{"formula": "Mn6CoZnC2", "sg": "Fm-3m, #225", "xc": "DFT (r2SCAN)", "crystal density [g/cc]": 6.49, "cohesive energy (E_coh) [eV/atom]": 4.12, "DOS at the Fermi level [per eV per atom]": 0.57}
{"formula": "TaPdIn", "sg": "F-43m, #216", "xc": "DFT (r2SCAN)", "crystal density [g/cc]": 11.23, "E_hull (compound itself excluded from the hull) [meV per atom]": 278, "cohesive energy (E_coh) [eV/atom]": 4.92}
{"formula": "Mn2Co2N", "sg": "P4/mmm, #123", "xc": "DFT (r2SCAN)", "crystal density [g/cc]": 7.06, "cohesive energy (E_coh) [eV/atom]": 4.30, "DOS at the Fermi level [per eV per atom]": 0.493}
{"formula": "Ag5AsO4", "sg": "I-4, #82", "xc": "DFT (r2SCAN)", "crystal density [g/cc]": 7.38, "cohesive energy (E_coh) [eV/atom]": 3.31, "DOS at the Fermi level [per eV per atom]": 0.087}